First-principles data

CaZn2 (P63/mmc) by DFT-PBE → DOS within ~0.4 eV of EF 0.486 states/eV per atom
Hf₅ZrN₆ (P6̄m2), P = 16 GPa by LAK → DOS within ~0.4 eV of EF 0.221 states/eV per atom
K₂Sr₈Si₃S₅ (Fmm2), P = 1.5 GPa by PBE+SOC (remark: doubtful: the average over energy may be far from the value at the Fermi level itself, and can even change the other way) → DOS within ~0.4 eV of EF 0.465 states/eV per atom
W₂MoReS₈ (P3m1), sheared by +3% between the [11̄00] and [0001] axes by GFN1-xTB (tight binding) (remark: doubtful: it relaxed to a cell whose proportions differ from the given one's by over 8%) → DOS within ~0.4 eV of EF 0.239 states/eV per atom, strain energy 0.375 meV per atom, shear component of the stress tensor 0.221 GPa